Calculations on an Al atom (bonded to 3 O at 1.81 to 1.91 Å and 1 Al at 2.48 Å; 1.9 Å from the defect's centre; 5.0 Å into the amorphous Al2O3 from the interface at the C face (000-1) of 4H-SiC) at an O vacancy (charge 0; 5.3 Å into the amorphous Al2O3 from the interface at the C face (000-1) of 4H-SiC) in a stack of Al2O3 film on (0001)-oriented 4H-SiC with r2SCAN ΔSCF on HSE06 geometries (remark: atoms' shifts narrowly missed their lab check; one small model of the interface; the frozen core made Al's shifts 12% off in test molecules) yield an Al 2p XPS peak shift toward higher binding energy from the average position inside the amorphous Al2O3 before the defect is introduced of -0.86 eV.

With r2SCAN+rVV10, we obtain for a C atom (bonded to 3 H and C; one of 3 alike) of intact adsorbed tBuCOOH on hydroxyl-covered monoclinic ZrO2(-111) with a bridging OH density of 4.5 × 10¹⁴ cm⁻² (coverage 0.75 × 10¹⁴ cm⁻²) (remark: at best metastable, as a reacted form is lower) a carbon–hydrogen bond length of 1.09 Å, a bonded C–C distance of 1.54 Å and a z coordinate relative to the highest non-hydrogen atom of the slab without adsorbate of 4.1 Å.

Calculations on an O atom (neighbours Ga at 1.82 Å (which has 4 O), Zn at 1.95 Å (3 O), Ga at 2.07 Å (6 O); 2.59 Å from the defect) at interstitial H (charge -1; as H on metal; nearest metals Ga at 1.6 Å, Zn at 2.2 Å, Zn at 2.6 Å, Ga at 3.1 Å and Ga at 3.2 Å) in amorphous oxide with a metal composition of In:Ga:Zn = 1:2:1 with HSE06 ΔSCF on r2SCAN geometries (remark: not checked against measurements; a learned potential made the glass; usually not the lowest form at this charge; includes a lasting rearrangement of the glass; without the cell's charged background, about 0.2 eV higher per unit of positive charge) yield an O 1s XPS binding energy shift vs. the mean over O atoms in the defect-free film of -0.50 eV.

With r2SCAN ΔSCF on r2SCAN+rVV10 geometries, we obtain for a C atom (bonded to H and 2 C; one of 2 alike) of intact adsorbed (1,3-cyclohexadiene)(methylcyclopentadienyl)iridium on Ir(111)-(2×2) with 0.25 ML of O in fcc sites (coverage 0.98 × 10¹⁴ cm⁻²) (remark: not checked against measurements; partly dissociated, with a bond stretched by over 18%; a bond of the surface opens) a core-level C 1s binding-energy shift (relative to C bonded to H, 2 C and Ir in gaseous Ir(MeCp)(chd), C-C 1.42 to 1.43 Å, C-Ir 2.27 Å, after adding the adsorbate-free surface's work function) of -1.22 eV, an initial-state part of the C 1s shift (relative to C bonded to H, 2 C and Ir in gaseous Ir(MeCp)(chd), C-C 1.42 to 1.43 Å, C-Ir 2.27 Å, after adding the adsorbate-free surface's work function) of 1.02 eV and a final-state (screening) part of the C 1s shift (relative to C bonded to H, 2 C and Ir in gaseous Ir(MeCp)(chd), C-C 1.42 to 1.43 Å, C-Ir 2.27 Å, after adding the adsorbate-free surface's work function) of -2.24 eV.